formula & space group & case & theory & remark & result \\
\hline
gas-phase ligand exchange MoOCl4 + Al(N(CH3)2)3 → MoO(N(CH3)2)Cl3 + Al(N(CH3)2)2Cl & - & - & transition-state theory with Eckart tunneling on r2SCAN-D4//ωB97X-D3(BJ) (ωB97X-V for some structures) & not checked against measurements; in ωB97M-V at 300 °C it's limited by collisions, so only an upper bound; overstated, as the saddle lies below the reactants & log10 of the rate constant in cm³ molecule⁻¹ s⁻¹ (100 °C, high-pressure limit) -9.7; log10 of the rate constant in cm³ molecule⁻¹ s⁻¹ (200 °C, high-pressure limit) -9.6; log10 of the rate constant in cm³ molecule⁻¹ s⁻¹ (300 °C, high-pressure limit) -9.6; log10 of the rate constant in cm³ molecule⁻¹ s⁻¹ (400 °C, high-pressure limit) -9.7 \\
PtF6 on PtSi(011) (axes b < a < c), Si termination, precovered with 17.7 Pt per nm² & - & 1.58 nm² cell & RPBE//rev-vdW-DF2 & the same calculation in rev-vdW-DF2 missed its lab check on clean surfaces & adsorption energy (negative if bound) -2.70 eV \\
amorphous indium gallium zinc oxide with an atomic ratio of In:Ga:Zn = 10:1:1 & - & Zn atom (bonded to 4 O; 3.88 Å from the defect) at an O vacancy holding two H (charge 0; as two H on metals; the missing O was bonded to 3 In and 1 Ga; nearest metals Ga at 1.8 Å, In at 2.3 Å, In at 2.4 Å, In at 2.5 Å and In at 3.6 Å) & HSE06 on r2SCAN geometries & such values missed their lab check; a learned potential made the glass; includes a lasting rearrangement of the glass & quadrupole coupling C_Q of ⁶⁷Zn -27.2 MHz \\
Os-Al compound OsAl & Pm-3m, no. 221 & Fe-on-Os substitution, rich limits set by the pure elements or spontaneous vacancies, ignoring other compounds & PBEsol on r2SCAN geometries & not checked against measurements & solution energy (Os-rich, Fe from bulk Fe) 0.33 eV; solution energy (Al-rich, Fe from bulk Fe) -0.38 eV \\
layered hexagonal (held flat) GaN with Lu on 33.3% of the cation sites & - & clamped to the wurtzite phase's (0001) plane at -1% biaxial strain, one quasi-random Ga32Lu16N48 cell & DFT (PBEsol) & not checked against measurements & lattice constant a 3.325 Å; lattice constant c 5.139 Å \\
silicon nitride wet-etch step in which water, aided by H3PO4, cleaves the Si–N bond of Si(NH2)2-NH in the ring cluster model Si(NH2)2NH(SiH2NH)3 in aqueous solution & - & 3 further explicit waters, etchant at 1 mol/L, associative path & ωB97M-V/SMD//B3LYP-D4 & this method missed its lab check; probably overstates the barrier, as another protonated group would leave first; another path, with a much lower barrier, may be taken instead; ωB97M-V's Si-N barriers are far below those from measured etch rates & Gibbs energy barrier at 25 °C (largest rise from the reactants or any minimum reached first) 52.9 kJ/mol; log10 of the Eyring rate per bond in s⁻¹ (25 °C, 1 mol/L of etchant) 3.5 \\
gas-phase reaction Ru(OH)Cl3 + H2O → Ru(OH)2Cl2 + HCl & - & - & transition-state theory with Eckart tunneling on CCSD(T)//ωB97X-D3(BJ) & the same calculation in ωB97M-V missed its lab check on rates; its basis overbinds saddles with such heavy atoms, so the barrier is probably too low & log10 of the rate constant in cm³ molecule⁻¹ s⁻¹ (100 °C, high-pressure limit) -14.6; log10 of the rate constant in cm³ molecule⁻¹ s⁻¹ (200 °C, high-pressure limit) -14.4; log10 of the rate constant in cm³ molecule⁻¹ s⁻¹ (300 °C, high-pressure limit) -14.3; log10 of the rate constant in cm³ molecule⁻¹ s⁻¹ (400 °C, high-pressure limit) -14.1 \\
MgZnO2 (Pmc2₁) with Nb replacing 3.12% of the Mg atoms, a dopant density of 6.6×10²⁰ cm⁻³ & - & ordered alloy, periodic array of neutral dopants, at the undoped r2SCAN lattice, no spin-orbit coupling & TASK on r2SCAN geometries & not checked against measurements & share of the conduction band edge on Nb 1.2 %; spin splitting of the conduction band edge (minority minus majority) 0.057 eV \\
monoclinic HfO2 & P21/c, no. 14 & complex formed by a W-on-Hf substitution and a Lu-on-Hf substitution, in its lowest form at each charge & DD-r2SCAN & the supercell may bias an open shell's anisotropy; not checked against measurements & lowest principal value of the elastic dipole (positive if it expands the crystal) (charge 0) -0.3 eV; middle principal value of the elastic dipole (positive if it expands the crystal) (charge 0) 0.4 eV; highest principal value of the elastic dipole (positive if it expands the crystal) (charge 0) 0.9 eV \\
the aqueous cleavage of the Al-N bond of Al(OH)F(H2O)-NHAl(OH)2(H2O) (a cluster model of AlN) by HF2⁻ & - & 3 further explicit waters, etchant at 1 mol/L, a path on which the metal first binds the new group & PBE0-D3(BJ)/SMD//B3LYP-D4 & this method missed its lab check; the change with temperature is unreliable; rough, as its top isn't a saddle; the metal has fewer neighbors than in many solids, so may react far more easily than its film; the metal may hold too few waters; ωB97M-V's barriers on metals are below measured ones; forms with a further bridge, which can be much lower, were left out & log10 of the Eyring rate per bond in s⁻¹ (80 °C, 1 mol/L of etchant) 7.4 \\
non-crystalline Ni60Al15N25 & - & melt-quenched, begun with parallel moments & DFT (PBEsol) & some light atoms bonded to each other; a learned potential made the glass & density of states at the Fermi level 0.58 states/(eV atom) \\
non-crystalline Al2O3 carrying 7.2 fluorine atoms per nm² of surface & - & surface Al atom (bonded to F and 3 O; 1.5 Å below the adsorbate-free surface's top heavy atom) beside reacted SiHCl3 (split into Cl2HSi (on O) and Cl (on Al)), coverage 0.90 per nm² & r2SCAN+rVV10 & one small patch, and a learned potential made the glass; the surface is metastable, as it has a lower form; other products may be lower & bond length Al-F 1.65 Å; shortest bond length Al-O 1.73 Å; longest bond length Al-O 1.88 Å \\
glassy SrTiO3 & - & reaction Ti-O + HF → Ti-F + H-O of one molecule with one Ti-O bond, at one 1.8 Å bond picked as typical, with the attacked Ti bonded to 4 O, and the leaving O to 1 Ti and 3 Sr at angles of 109°, 114° and 124° to the bond & r2SCAN+rVV10 & this method missed its lab check on reaction energies; a learned potential made the glass; other bonds change too; the search is unsure in glasses with a metal; the molecule falls apart with no barrier; the attacked bond doesn't fully break & reaction energy (from the free gas and the empty glass, negative if favourable) -0.96 eV \\
MgF2 surface with (110) orientation & - & ligand transfer F* + GaCl3 → Cl* + GaFCl2, which hands Cl to a top Mg atom (originally bonded to 5 F), 1.58 nm² cell & HSE06-D3(BJ)//r2SCAN+rVV10 & r2SCAN+rVV10 missed its lab check on barriers; no saddle was found; the ligand ends on another atom & activation barrier (from the adsorbed state) 2.42 eV \\
2H-MoS2 (space group P63/mmc) with Re replacing 3.12% of the Mo atoms (5.8×10²⁰ cm⁻³) & - & bulk layered crystal, periodic array of neutral dopants, at the undoped r2SCAN+rVV10 lattice, no spin-orbit coupling & LAK on r2SCAN+rVV10 geometries & the same calculation in HSE06 missed its lab check & calculated change in the band gap on doping (between the host-like band edges) -0.004 eV \\
buckled-dimer Si0.5Ge0.5(100)p(2×2) surface without adsorbates & - & O atom (bonded to 2 Si of the surface) of reacted RuO4 (split into ORu (on Ge and Si), 2 × O (on Ge and Si) and O (on Si)), coverage 0.82 per nm² & HSE06 ΔSCF on r2SCAN+rVV10 geometries & its lab check passed, but had no case like this; one random arrangement of the alloy; other products may be lower & core-level O 1s binding energy (from the vacuum level of the adsorbate-free surface, calibrated to one measured line) 536.35 eV \\